Calculated properties

Formula, System, Method, Remark, Result
Ga-Zn-O in the amorphous phase (Ga:Zn at. ratio 1:5), "O atom (bonded to 3 Zn; 2.77 Å from the defect) at interstitial H (charge -1; as a hydroxyl; nearest metals Zn at 2.5 Å, Zn at 2.5 Å, Zn at 3.3 Å, Zn at 3.4 Å and Zn at 3.6 Å)", HSE06 on r2SCAN geometries, "such values missed their lab check; a learned potential made the glass; it may ionize in a larger cell; metals trap two of the electrons, and in HSE06 such forms are almost never as stable as charge +1", ¹⁷O NMR quadrupolar coupling parameter C_Q 4.23 MHz
Ga-Zn-O in the amorphous phase (Ga:Zn at. ratio 1:2), "O atom (bonded to 3 Zn at 1.87 to 1.91 Å), defect-free, melt-quenched sample 7", r2SCAN with semicore states, such values missed their lab check; a learned potential made the glass, ¹⁷O NMR quadrupolar coupling parameter C_Q 3.68 MHz
amorphous In-Ga-Zn oxide (In:Ga:Zn = 2:3:1), "O atom (bonded to 1 In and 2 Ga; 3.21 Å from the defect) at interstitial H (charge -1; as a hydroxyl; nearest metals Ga at 2.5 Å, In at 2.7 Å, Ga at 2.9 Å, In at 2.9 Å and Ga at 3.1 Å)", DFT-r2SCAN, "such values missed their lab check; a learned potential made the glass; metals trap two of the electrons, and in HSE06 such forms are almost never as stable as charge +1", ¹⁷O NMR quadrupolar coupling parameter C_Q 4.59 MHz; electric field gradient asymmetry parameter 0.35
amorphous In-Ga-Zn oxide (In:Ga:Zn = 1:3:2), "O atom (bonded to 2 Ga and 1 Zn; 2.97 Å from the defect) at interstitial H (charge -1; as a hydroxyl; nearest metals Ga at 2.4 Å, Ga at 2.7 Å, Ga at 2.7 Å, Zn at 2.7 Å and Zn at 2.7 Å)", HSE06 on r2SCAN geometries, "such values missed their lab check; a learned potential made the glass; metals trap two of the electrons, and in HSE06 such forms are almost never as stable as charge +1; includes a lasting rearrangement of the glass", ¹⁷O NMR quadrupolar coupling parameter C_Q 5.58 MHz
In-Zn-O in the amorphous phase (In:Zn at. ratio 1:2), "O atom (bonded to 1 In and 3 Zn; 2.99 Å from the defect) at an O vacancy (charge +2; the missing O was bonded to 2 In and 2 Zn; nearest metals Zn at 2.2 Å, In at 2.5 Å, Zn at 2.6 Å, In at 2.6 Å and Zn at 3.3 Å)", LAK on r2SCAN geometries, such values missed their lab check; a learned potential made the glass, ¹⁷O NMR quadrupolar coupling parameter C_Q 2.81 MHz
amorphous InGaZnO_x (In/Ga/Zn molar ratio 1/1/2), "O atom (bonded to 2 In and 2 Zn; 3.31 Å from the defect) at interstitial H (charge -1; as a hydroxyl; nearest metals Zn at 2.5 Å, Zn at 2.5 Å, Zn at 2.7 Å, Ga at 2.8 Å and In at 3.1 Å)", LAK on r2SCAN geometries, "such values missed their lab check; a learned potential made the glass; it may ionize in a larger cell; metals trap two of the electrons, and in HSE06 such forms are almost never as stable as charge +1; includes a lasting rearrangement of the glass", ¹⁷O NMR quadrupolar coupling parameter C_Q 3.36 MHz
In-Zn-O in the amorphous phase (In:Zn at. ratio 2:1), "O atom (bonded to 3 In and 1 Zn; 3.39 Å from the defect) at interstitial H (charge -1; as H on metal; nearest metals Zn at 1.7 Å, In at 1.9 Å, In at 2.7 Å, In at 3.1 Å and In at 3.2 Å)", LAK on r2SCAN geometries, "such values missed their lab check; a learned potential made the glass; usually not the lowest form at this charge; the sign means little, as η is near 1", ¹⁷O NMR quadrupolar coupling parameter C_Q -1.92 MHz
In-Ga-O in the amorphous phase (In:Ga at. ratio 1:5), "O atom (bonded to 1 In and 2 Ga; 2.96 Å from the defect) at an O vacancy with two H 3.9 and 4.1 Å away (charge 0; as two H on metals; the missing O was bonded to 3 Ga; the metals nearest to the vacant site are Ga at 2.1 Å, Ga at 2.1 Å, Ga at 2.8 Å, Ga at 2.9 Å and Ga at 2.9 Å)", LAK on r2SCAN geometries, such values missed their lab check; a learned potential made the glass; includes a lasting rearrangement of the glass, ¹⁷O NMR quadrupolar coupling parameter C_Q 3.87 MHz